Simulation summary

Compound & Symmetry & Case & Theory & Remark & Result \\
\hline
alpha-quartz SiO₂ & - & Ir at an interstitial site, M_tot = 2 μ_B at q = +1, M_tot = 1 μ_B at q = 0, metastable state at q = +1 & HISS & such values missed their lab check & PL FWHM (0 K, electron capture, initial charge +1) 0.51 eV; 0 K emission peak width (FWHM) for capture of a VBM hole by the 0 charge state 0.54 eV \\
monoclinic HfO₂ & - & As-for-Hf substitution, total spin moment of 1 μB in the -2 charge state and 0 μB in the -3 charge state & HSE06 hybrid DFT & one charge is never the lowest (negative U); the same atoms are lower as another defect; the host also self-traps holes; such values missed their lab check & 0 K emission peak width (FWHM) for capture of a VBM hole by the -3 charge state 0.50 eV \\
4H-SiC & - & Cl-for-C substitution next to a vacancy on the C sublattice, kk configuration on C sites, total magnetic moment 0 μ_B for q = +3 and 1 μ_B for q = +2, metastable configuration for q = +3 & DD-r2SCAN & such values missed their lab check & PL FWHM (0 K, electron capture, initial charge +3) 0.40 eV \\
Si & - & substitutional Cl, total spin moment of 0 μB in the +1 charge state and 1 μB in the 0 charge state & HISS & the spin is unsure; may be a broken-symmetry spin state; such values missed their lab check & 0 K emission peak width (FWHM) for capture of a VBM hole by the 0 charge state 0.10 eV \\
GaN & - & Au-for-Ga substitution, total spin moment of 1 μB in the -1 charge state and 0 μB in the -2 charge state & HSE06 hybrid DFT & such values missed their lab check & PL FWHM (0 K, electron capture, initial charge -1) 0.33 eV; 0 K emission peak width (FWHM) for capture of a VBM hole by the -2 charge state 0.32 eV \\
monoclinic Ga₂O₃ & - & vacancy on the O sublattice, O site with 3 Ga ligands, mean bond length 1.87 Å, net spin moment 1 μB when the charge is +1 and 0 μB when it is 0, metastable geometry at charge +1 & DD-r2SCAN & one charge is never the lowest (negative U); such values missed their lab check & PL FWHM (0 K, electron capture, initial charge +1) 0.55 eV \\
beta-Si₃N₄ & P6₃/m & Cr-for-Si substitution, total spin moment of 2 μB in the 0 charge state and 3 μB in the -1 charge state & DD-r2SCAN & such values missed their lab check & PL FWHM (0 K, electron capture, initial charge 0) 0.64 eV; 0 K emission peak width (FWHM) for capture of a VBM hole by the -1 charge state 0.62 eV \\
alpha-Al₂O₃ & - & vacancy on the O sublattice, total spin moment of 0 μB in the +2 charge state and 1 μB in the +1 charge state & HSE06 hybrid DFT & such values missed their lab check & PL FWHM (0 K, electron capture, initial charge +2) 0.76 eV; 0 K emission peak width (FWHM) for capture of a VBM hole by the +1 charge state 0.76 eV \\
monoclinic ZrO₂ & - & Ru-for-Zr substitution, total spin moment of 0 μB in the -2 charge state and 1 μB in the -3 charge state & DD-r2SCAN & a lower electronic state was found; one charge is never the lowest (negative U); one vibration describes it poorly; the host also self-traps holes; such values missed their lab check & 0 K emission peak width (FWHM) for capture of a VBM hole by the -3 charge state 0.45 eV \\
Ge & - & substitutional Pt, total spin moment of 1 μB in the +1 charge state and 0 μB in the 0 charge state & HISS & the spin is unsure; such values missed their lab check & PL FWHM (0 K, electron capture, initial charge +1) 0.09 eV \\
zinc-blende SiGe & F-43m & interstitial vanadium (V, which isn't a vacancy), an ordered alloy, net spin 2 μB at charge +1 and 1 μB at charge 0, in a metastable form at charge +1 & r2SCAN meta-GGA & the spin is unsure; such values missed their lab check & PL FWHM (0 K, electron capture, initial charge +1) 0.09 eV; 0 K emission peak width (FWHM) for capture of a VBM hole by the 0 charge state 0.09 eV \\
hexagonal La2O3 & P-3m1 & vacancy of O, on the O site with 6 La neighbours at a mean 2.73 Å, net spin 0 μB at charge +2 and 1 μB at charge +1, in a metastable form at charge +2 & HISS & the host also self-traps holes; such values missed their lab check & 0 K emission peak width (FWHM) for capture of a VBM hole by the +1 charge state 0.40 eV \\
AlN & - & Zr-for-Al substitution, total spin moment of 0 μB in the +1 charge state and 1 μB in the 0 charge state & r2SCAN meta-GGA & such values missed their lab check & 0 K emission peak width (FWHM) for capture of a VBM hole by the 0 charge state 0.50 eV \\